Crystal & Symmetry & System & Functional & Remark & Result \\
\hline
protonolysis reaction RhCl(PF3)2 + HN(CH3)2 → Rh(N(CH3)2)(PF3)2 + HCl in the gas phase & - & - & collision-limit rate theory on PBE0-D3(BJ)//ωB97X-D3(BJ) & the same calculation in ωB97M-V missed its lab check on rates; no saddle was found, and the real rate may be far lower; the pair may be trapped as a complex & base-10 logarithm of an upper limit to the limiting high-pressure rate constant k$_∞$ in cm³ molecule⁻¹ s⁻¹ at 100 °C -19.7; base-10 logarithm of an upper limit to the limiting high-pressure rate constant k$_∞$ in cm³ molecule⁻¹ s⁻¹ at 200 °C -17.8; base-10 logarithm of an upper limit to the limiting high-pressure rate constant k$_∞$ in cm³ molecule⁻¹ s⁻¹ at 300 °C -16.6; base-10 logarithm of an upper limit to the limiting high-pressure rate constant k$_∞$ in cm³ molecule⁻¹ s⁻¹ at 400 °C -15.7 \\
Ce-substituted Pca2₁ Hf$_{0.5}$Zr$_{0.5}$O$_2$, 12.5% of cation sites & - & Hf$_{14}$Zr$_{14}$Ce$_4$O$_{64}$ SQS supercell, one configuration, matched to the polar phase's (111) plane at 0% biaxial strain, own lowest-energy orientation & r2SCAN+rVV10 & - & unit-cell volume per cation site 34.54 Å3; (σ$_{xx}$ + σ$_{yy}$)/2 with z along the plane normal, tensile positive 0.4 GPa \\
cubic Y$_2$O$_3$ & - & Bi at the Y position ($\mathrm{Bi_{Y}}$), yttrium site having 6 oxygen neighbours, mean distance 2.28 Å, excess of spin-up over spin-down worth 0 μB at charge 0 and 1 μB at charge -1 & HISS & one charge is never the lowest (negative U); such values missed their lab check & lattice relaxation energy in charge state 0, starting from the relaxed structure of charge state -1 1.44 eV; S$_{HR}$ in charge state 0, from the geometry of charge state -1 57; ħΩ (charge 0, 0/-1 configuration coordinate) 22 meV; lattice relaxation energy in charge state -1, starting from the relaxed structure of charge state 0 1.20 eV; S$_{HR}$ in charge state -1, from the geometry of charge state 0 52; ħΩ (charge -1, 0/-1 configuration coordinate) 19 meV \\
amorphous form of Ga$_2$O$_3$ & - & O atom (of a hydroxyl; neighbours Ga at 1.96 Å (which has 5 O), Ga at 1.99 Å (5 O); H at 0.988 Å; 0.99 Å from the defect) at interstitial H (charge -1; as a hydroxyl; nearest metals Ga at 2.4 Å, Ga at 2.6 Å, Ga at 2.6 Å, Ga at 2.7 Å and Ga at 2.8 Å) & LAK ΔSCF on r2SCAN geometries & a learned potential made the glass; metals trap two of the electrons; includes a lasting rearrangement of the glass; without the cell's charged background, about 0.2 eV higher per unit of positive charge & core-electron binding energy shift ΔCEBE of O 1s from the O mean in the defect-free film 0.23 eV \\
hydroxylated m-HfO$_2$($\bar{1}$11) with 2.3 terminal and 2.3 bridging OH groups per nm² & - & band of the Si-O stretch of O bonded to Hf and Si (one mode per cell) at the reacting site after the step O-H* + Si(nPr)Cl3 → O-Si(nPr)Cl2* + HCl, simulation cell of 1.3 nm² & r2SCAN+rVV10 & such values missed their lab check in r2SCAN+rVV10; the product may have lower forms & harmonic wavenumber 885 1/cm; harmonic frequency ω of the deuterated analog (D for H) 878 1/cm \\
step CH$_3$OH* → CH$_3$O* + H* on COD-precovered Ru(0001) (1.3 COD/nm²) & - & 1.59 nm² cell, cod: 1,5-cyclooctadiene & rev-vdW-DF2 & this method missed its lab check on clean surfaces' barriers & activation energy from the adsorbed reactant 0.55 eV; transition-state energy relative to the separately adsorbed products 1.26 eV \\
ZnSe (F-43m) at a substitutional Br doping level of 6.9×10²⁰ cm⁻³ (Se-site dopant fraction x = 3.12%) & - & neutral dopants arranged periodically, fixed undoped r2SCAN cell, without spin-orbit interaction & r2SCAN meta-GGA & not checked against measurements & number of conduction electrons per impurity atom 1 \\
Si$_2$H$_6$(ads) → SiH$_3$SiH$_2$(ads) + H(ads) on Si-terminated IrSi(011), axes b < a < c, at an Si precoverage of 7.6 nm⁻² & - & A = 1.57 nm² & RPBE//rev-vdW-DF2 & - & transition-state energy relative to the separately adsorbed products 1.24 eV; apparent activation energy relative to the gas-phase reactant 0.50 eV \\
polar Pca2₁ Hf$_{0.75}$Zr$_{0.25}$O$_2$ containing Sc on 6.25% of cation sites together with compensating O-site vacancies on 1.56% of O sites & - & stress-free, single Hf$_{23}$Zr$_7$Sc$_2$O$_{63}$ special quasirandom structure, collective polarization reversal through the nonpolar tetragonal intermediate & r2SCAN+rVV10 & - & mean anion–cation relative displacement 0.544 Å; effective charge of an anion over its travel -1.95 e \\
O vacancy with added H near the Al$_2$O$_3$/As-terminated In$_{0.5}$Ga$_{0.5}$As(001) interface & - & 5.2 Å into amorphous Al$_2$O$_3$ from interface 1, the upper As-terminated In$_{0.5}$Ga$_{0.5}$As(001) face against Al$_2$O$_3$ & HSE06 hybrid DFT & one site in one model; a lower structure may be missing; not checked against measurements & hydrogen binding energy relative to the interstitial 5.0 Å inside amorphous Al$_2$O$_3$, with the Fermi level at the In$_{0.5}$Ga$_{0.5}$As valence band maximum (positive if bound) 0.72 eV; energy gained by binding H, relative to interstitial H 5.0 Å into a-Al$_2$O$_3$, for E$_F$ at the centre of the In$_{0.5}$Ga$_{0.5}$As gap 0.72 eV; energy gained by binding H, relative to interstitial H 5.0 Å into a-Al$_2$O$_3$, for E$_F$ at the In$_{0.5}$Ga$_{0.5}$As conduction-band edge 0.72 eV \\
amorphous Ni$_{60}$Nb$_{40}$ with one Ni atom replaced by K & - & avg. over sites & r2SCAN meta-GGA & a learned potential made the glass & atoms-in-molecules (AIM) charge on K 0.47 e; V$_B$(K) 13.4 Å3; magnetic moment of the potassium atom, m(K) 0 μB; shortest interatomic distance from K 2.55 Å \\
Si$_3$Ge:Tl (P-4m2, [Tl] = 7.5×10²⁰ cm⁻³, 2.08% of Si sites) & - & ordered alloy, charge-neutral dopants repeated periodically, Si_2Ge_2-coordinated site, cell at the pristine-host r2SCAN lattice, site symmetry mm2 (C2v), spin-orbit omitted & LAK on r2SCAN geometries & not checked against measurements; another form is close in energy, and other methods may prefer it & hole Fermi energy (E$_v$ − E$_F$) with the acceptors replaced by host atoms and their holes compensated by jellium 0.278 eV \\
Ge-I & - & Al–F complex ($\mathrm{Al_{Ge}}$–$\mathrm{F_{i}}$), most stable configuration of each charge state & HSE06 hybrid DFT & - & formation energy change ΔE$_{form}$ of the defect in charge state 0 for a -1.5% hydrostatic change in cell volume 127 meV; formation energy change ΔE$_{form}$ of the defect in charge state 0 for a +1.5% hydrostatic change in cell volume -124 meV; ΔE$_f$ at +2% biaxial strain in the (001) plane, lowest-energy defect orientation, q = 0 -218 meV; change in defect formation energy at -1% strain under uniaxial stress along [110] for charge state 0, most favorable orientation 24 meV; change in defect formation energy at +1% strain under uniaxial stress along [110] for charge state 0, most favorable orientation -83 meV \\
bare Cu(100) slab & - & surface Cu atom (bonded to 8 Cu, and to C of the adsorbate; 0.1 Å above the adsorbate-free surface's top heavy atom) beside intact adsorbed hexafluoroacetylacetone (enol), surface concentration Γ = 0.99 nm⁻² & r2SCAN on r2SCAN+rVV10 geometries & - & Bader effective charge of copper in the ground state 0.11 e; final-state partial charge on Cu from Bader analysis, including the charge of the core hole 0.60 e \\
interstitial H in amorphous In-Ga-Sn oxide (In:Ga:Sn = 1:1:1) & - & mean over sites & HISS & a learned potential made the glass; not checked against measurements & minimum one-hop energy barrier, proton to another O atom, q = +1 0.92 eV \\
the gas-phase ligand exchange NbBr5 + BCl3 → NbBr4Cl + BBrCl2 & - & - & transition-state theory with Eckart tunneling on r2SCAN-D4//ωB97X-D3(BJ) & not checked against measurements & log10 of the bimolecular rate constant in cm³/(molecule·s) at 100 °C (high-pressure limit) -18.0; log10 of the bimolecular rate constant in cm³/(molecule·s) at 200 °C (high-pressure limit) -17.4; log10 of the bimolecular rate constant in cm³/(molecule·s) at 300 °C (high-pressure limit) -17.0; log10 of the bimolecular rate constant in cm³/(molecule·s) at 400 °C (high-pressure limit) -16.6 \\
amorphous indium-zinc oxide (1:3 In:Zn) & - & Zn atom (bonded to 4 O; 3.04 Å from the defect) at two interstitial H from a split H2 (charge 0; as one H on metal and a hydroxyl; the metals nearest to either H are Zn at 1.6 Å, Zn at 1.7 Å, Zn at 2.5 Å, Zn at 2.5 Å and In at 2.7 Å) & HSE06 on r2SCAN geometries & such values missed their lab check; a learned potential made the glass; includes a lasting rearrangement of the glass & ⁶⁷Zn C_Q 11.6 MHz \\
monoclinic ZrO2 & P21/c & La on Zr's site next to a vacancy of O, charge +2, spin 1/2, on the O site with 3 Zr at a mean 2.09 Å, about C1 symmetry, nucleus: Zr with 7 O at 2.07 to 2.22 Å, 4.37 Å from the atom with the most spin & DD-PBE0 on HSE06 geometries & the isotropic part is numerically unsure by about 3 MHz; the isotropic part lacks core polarization & ⁹¹Zr Fermi contact term A$_{iso}$ -4.42 MHz \\
O vacancy with added 2 F near the interface of SiO2 on the polar faces of 4H-SiC (model 3) & - & 0.8 Å deep in amorphous SiO$_2$ measured from interface 1, SiO$_2$ on the (0001) Si face of 4H-SiC & HSE06 hybrid DFT & one site in one model; not checked against measurements & reaction energy of defect passivation against molecular F$_2$, with the Fermi level half the band gap above the 4H-SiC valence band edge (positive if endothermic, negative if exothermic) -8.25 eV; passivation reaction energy (negative if exothermic) from 2 HF, releasing H2 (Fermi level at mid-gap of 4H-SiC) -2.44 eV \\
α-cristobalite SiO$_2$(101) surface with 4.9 single silanol groups per nm² & - & band of the bend of OH bonded to Si (mixed with the Si-O stretch of OH bonded to Si; motion of the slab's own bonds; 2 modes per cell) at the reacting site before the step O-H* + HfCl4 → O-HfCl3* + HCl, simulation cell of 1.6 nm² & DFT (PBEsol) & such values missed their lab check in r2SCAN+rVV10 & intensity-weighted band centre (harmonic) 992 1/cm \\
amorphous indium-gallium oxide (1:2 In:Ga) & - & O atom (bonded to 1 In and 2 Ga; 3.00 Å from the defect) at interstitial H (charge +1; as a hydroxyl; nearest metals Ga at 2.3 Å, Ga at 2.4 Å, In at 2.5 Å, Ga at 3.0 Å and In at 3.0 Å) & HSE06 on r2SCAN geometries & such values missed their lab check; a learned potential made the glass & oxygen-17 quadrupolar coupling C_Q 5.14 MHz \\
isolated Mn adatom on Al(100) & - & - & RPBE & the same calculation in r2SCAN+rVV10 missed its lab check on barriers & minimum activation energy for surface diffusion by hopping 0.854 eV; barrier for replacement of a surface-layer atom by the adatom (exchange process) 0.147 eV \\
gas-phase ligand-exchange reaction SnHCl$_3$ + AlH$_3$ → SnH$_2$Cl$_2$ + AlH$_2$Cl & - & - & ωB97X-D3(BJ) & - & entropy of reaction at 298 K and 1 bar 16.3 J/(mol K); ZPE correction to ΔH$_{rxn}$ 4.6 kJ/mol \\
amorphous In-Ga-Zn oxide (In:Ga:Zn = 10:1:1) & - & O atom (bonded to 3 In and 1 Zn; 2.41 Å from the defect) at an O vacancy with one H 2.3 Å away (charge -1; as H on metal; the missing O was bonded to 3 In; the metals nearest to the vacant site are In at 1.5 Å, In at 1.9 Å, In at 2.3 Å, In at 3.1 Å and In at 3.5 Å) & r2SCAN meta-GGA & not checked against measurements; a learned potential made the glass; it may ionize in a larger cell; metals trap two of the electrons, and in HSE06 such forms are almost never as stable as charge +1; without the cell's charged background, about 0.2 eV higher per unit of positive charge; with the core hole its sign may differ & initial-state chemical shift of the O 1s binding energy from its mean in the defect-free film 0.14 eV; O 1s binding energy shift in the initial-state approximation, relative to the same atom without the defect 0.08 eV \\
amorphous form of In$_2$O$_3$ & - & O atom (bonded to 4 In; 2.87 Å from the defect) at an O vacancy holding one H (charge +1; as H on metal; the missing O was bonded to 4 In; nearest metals In at 1.9 Å, In at 2.2 Å, In at 2.2 Å, In at 2.7 Å and In at 3.4 Å) & LAK on r2SCAN geometries & such values missed their lab check; a learned potential made the glass; the sign means little, as η is near 1 & oxygen-17 quadrupolar coupling C_Q -1.73 MHz \\
fluorine interstitial in the subsurface region of Pd(111) & - & most favorable subsurface site in the 2.15–4.3 Å depth range for the most weakly adsorbed atom at a coverage of 5.0 F atoms per nm² (3 per supercell), the rest left on the surface & rev-vdW-DF2 & a host atom moved far off its site & height of F relative to the top atomic plane of the clean surface -2.75 Å; F–Pd NN distance 2.05 Å; distance from F to its nearest F neighbor in the adlayer 4.78 Å; QTAIM charge of F -0.63 e \\
reaction Si3H8* → SiH3SiH2* + SiH3* on Co/Si-terminated CoSi(100) precovered with 1.9 (EtCp) per nm² & - & A = 1.56 nm² & harmonic transition-state theory on r2SCAN+rVV10//rev-vdW-DF2 & the same calculation in rev-vdW-DF2 missed its lab check on clean surfaces' barriers; it may split as it lands; the slab's lower magnetic state isn't used & log10 k$_f$(200 °C) in s⁻¹ 7.3; log10 k$_f$(300 °C) in s⁻¹ 8.2; log10 k$_f$(400 °C) in s⁻¹ 8.9 \\
the reaction Co(acac)2* → Co(acac)* + acac* on Si-terminated CoSi2(111) precovered with 16.1 Si per nm² & - & 1.49 nm² cell, acac: acetylacetonate & rev-vdW-DF2 & the barrier may be too high, as the path starts above the reactants' lowest state; the program warned about an electronic state & transition-state Co–O bond length for the bond being broken 2.19 Å; ν$_{imag}$ of the transition state (magnitude, slab frozen) 40 1/cm; q$_{ads}$(TS), net Bader charge -1.24 e; ZPE correction to the forward barrier -0.04 eV \\
NbAl$_3$ & I4/mmm, No. 139 & K at the Al position ($\mathrm{K_{Al}}$), most stable of the symmetry-inequivalent sites & PBEsol on r2SCAN geometries & not checked against measurements & dissolution energy of K with elemental bulk K and Al as reference states 5.19 eV \\
bare TiN(111), ending in Ti & - & surface Ti atom (bonded to 3 N, and to 2 O of the adsorbate; 0.1 Å above the adsorbate-free surface's top heavy atom) beside reacted RuO4 (split into Ru (on Ti) and 4 × O (on Ti)), surface concentration Γ = 1.08 nm⁻² & r2SCAN on r2SCAN+rVV10 geometries & other products may be lower & Bader effective charge of titanium in the ground state 1.70 e; final-state partial charge on Ti from Bader analysis, including the charge of the core hole 1.34 e \\
conversion of adsorbed Si$_2$H$_6$ and adsorbed chlorine into adsorbed SiH$_3$SiH$_2$ and adsorbed HCl on Si/Ti-terminated Ti$_5$Si$_3$(0001) & - & - & r2SCAN+rVV10//rev-vdW-DF2 & the same calculation in rev-vdW-DF2 missed its lab check; run without spin, with rev-vdW-DF2's change with spin added; the program warned about an electronic state; a much lower path may exist & E$_{act}$ vs. separately adsorbed reactants 3.40 eV \\
reaction Zr(N(CH3)2)3Cp(g) + Si2H6(g) → ZrSi2(s) + 3 CH3NCH2(g) + 5/2 C2H4(g) + 2 H2(g) & - & - & optB88-vdW//rev-vdW-DF2 & this method missed its lab check, putting depositions too far uphill & electronic contribution to the reaction energy 3.86 eV; ΔG at 200 °C with each gas at 1 bar -0.13 eV; ΔG at 300 °C with each gas at 1 bar -0.90 eV; ΔG at 400 °C with each gas at 1 bar -1.66 eV \\